Computed values

| formula | case | method | remark | O 1s XPS binding energy shift (initial-state approximation) referenced to the mean of all O sites in the defect-free film [eV] | initial-state O 1s core-level binding energy shift relative to the same atom in the defect-free structure [eV] |
|---|---|---|---|---|---|
| amorphous InGaZnO4 generated with a cooling rate of 3 K/ps | O atom (bonded to 1 In, 1 Ga and 1 Zn; 3.03 Å from the defect) at interstitial H (charge -1; as H on metal; nearest metals Ga at 1.6 Å, Zn at 2.0 Å, Ga at 2.7 Å, Ga at 2.8 Å and Zn at 3.0 Å) | DFT-r2SCAN | not checked against measurements; a learned potential made the glass; usually not the lowest form at this charge; without the cell's charged background, about 0.2 eV higher per unit of positive charge; with the core hole its sign may differ | -0.28 | 0.08 |